Simulation summary

formula; symmetry; theory; result
orthorhombic Ta5Hf; No. 65; r2SCAN; "width of hyperbolic range 0.00 eV; mean interband ε2 from 800 to 2500 nm 32"
Ti2FeNiBi2; I-42d; r2SCAN; "bulk over shear modulus 1.68; longitudinal sound speed 4.25 km/s; transverse sound speed 2.45 km/s; mean sound speed 2.72 km/s; Debye temperature 306 K; minimum lattice thermal conductivity 0.73 W/(m K)"
orthorhombic Ag2PtCa5; No. 55; r2SCAN; "unscreened plasma energy of free electrons 3.17 eV; least unscreened plasma energy over polarisations 2.83 eV; lowest plasmon 10.35 eV; plasmonic quality −ε1/ε2 at 633 nm 1.2; sunlight absorbed by an opaque piece 34 %; daylight through a 10 nm film 49 %"
orthorhombic In3NiMg6; No. 58; r2SCAN; "interband ε2 (0.5 eV) 134; interband ε2 (0.75 eV) 83; interband ε2 (1 eV) 63; interband ε2 (1.25 eV) 49; interband ε2 (1.5 eV) 34; interband ε2 (2 eV) 24"
orthorhombic SnHfSe3; No. 62; r²SCAN+rVV10 shifted to the HSE06 gap; "refractive index at long wavelengths 3.06; electronic permittivity 9.37; refractive index at 589 nm 3.65; birefringence at long wavelengths 0.147; birefringence at 589 nm 0.529; onset of direct absorption at 1 per μm 1.87 eV"
Y6Ni2Ag; Immm; r2SCAN; "interband ε2 (0.5 eV) 60; interband ε2 (0.75 eV) 47; interband ε2 (1 eV) 37; interband ε2 (1.25 eV) 31; interband ε2 (1.5 eV) 25; interband ε2 (2 eV) 17"
cubic InIrGd4; No. 216; r2SCAN; "magnetisation 0.25 T; spin polarisation at Fermi level 1 %"
cubic WP2O7; No. 205; r²SCAN+U; density 4.17 g/cm³
rhombohedral carbon dioxide (CO2); No. 167; r²SCAN+rVV10; "mean Bader charge (C) 2.39 e; mean Bader charge (O) -1.19 e"
monoclinic WYSr2O6; No. 14; r²SCAN+U; volume 14.0 Å³/atom
orthorhombic CoCu2LaBa2O7; No. 47; r²SCAN+U; "electron density of states mass 1.6 m_e; effective density of conduction states at 300 K 4.9e+19 per cm³; distance to the next conduction band of its spin 0.12 eV; hole mass 0.64 m_e; hole density of states mass 2.8 m_e; effective density of valence states at 300 K 1.2e+20 per cm³"
monoclinic Mn3FeP4O16; No. 6; r²SCAN+U; volume 11.5 Å³/atom
Fe5Co; Cmmm; r2SCAN; "magnetisation 2.53 T; spin polarisation at Fermi level -53 %"
Dion–Jacobson layered perovskite Nb2LaCsO7; -; r2SCAN; hole mass (in the ab plane) 2.1 m_e
triclinic C13H10N4O; No. 2; r²SCAN+rVV10; distance to the next valence band 0.05 eV
cubic Ta3CaBa4O12; No. 229; r2SCAN; "permittivity at 633 nm (ε1) 2.9; permittivity at 633 nm (ε2) 0.63"
Ca2Au5Zn5; Pmmm; r2SCAN; volume 18.7 Å³/atom
orthorhombic FeSr2O3; No. 71; r²SCAN+U; "mean Bader charge (Sr) 1.55 e; mean Bader charge (Fe) 1.23 e; mean Bader charge (O) -1.44 e"
monoclinic ordered Ta2.5Nb2.5Si3; No. 8; r2SCAN; theoretical band gap with spin-orbit coupling 0.00 eV
Mg2Pd2AgZn5; P4/mbm; r2SCAN; "permittivity at 633 nm (ε1) -21; permittivity at 633 nm (ε2) 13"
rhombohedral ScNaS2; No. 166; r2SCAN; "mean Bader basin volume (Na) 9.0 Å³; mean Bader basin volume (Sc) 10.1 Å³; mean Bader basin volume (S) 30.7 Å³"
HfCr3Pt12; P4/mmm; r2SCAN; "states at the Fermi level per eV per atom of its element (Hf 5d) 0.18; states at the Fermi level per eV per atom of its element (Cr 3d) 1.69; states at the Fermi level per eV per atom of its element (Pt 5d) 1.03"
Tl3Mg2SbS6; C2/m; r²SCAN shifted to the HSE06 gap; "theoretical onset above band gap 0.09 eV; onset of direct absorption at 10 per μm 1.89 eV; direct absorption at 589 nm 11 per μm; efficiency of an ideal solar cell 0.5 μm thick by direct absorption 14.7 %"
YZnGa; Imm2; r2SCAN; "colour CIELAB (L*) 72; colour CIELAB (a*) 9; colour CIELAB (b*) 4; colour CIELAB (C*) 9"
Fr2Hg3I8; Cm; r²SCAN+rVV10; volume 45.0 Å³/atom
orthorhombic InEuCl3; No. 63; r²SCAN+rVV10; magnetisation 0.55 T
monoclinic KCsSiSe3; No. 12; HSE06; theoretical band gap 2.95 eV
rhombohedral BiAgNa2Br6; No. 146; r²SCAN+rVV10; "electrons per atom (filled shells, Ag 4d) 9.9; band centre from the valence band top (filled shells, Ag 4d) -2.12 eV; electrons per atom (filled shells, Bi 6s) 2.0; band centre from the valence band top (filled shells, Bi 6s) -9.89 eV; electrons per atom (filled shells, Bi 6p) 2.0; electrons per atom (filled shells, Br 4p) 5.5"
rhombohedral ZrHf2Sc2; No. 166; r2SCAN; magnetic moment 0.00 μB/atom
K2Ag2HfTe4; C222; r²SCAN+rVV10; distance to the next valence band 0.67 eV
orthorhombic PdIrLa; No. 74; r2SCAN; "interband ε2 (3 eV) 17; interband ε2 (5 eV) 8.9"
triclinic Bi3O10As2; No. 2; r2SCAN; distance to the next valence band of its spin 0.10 eV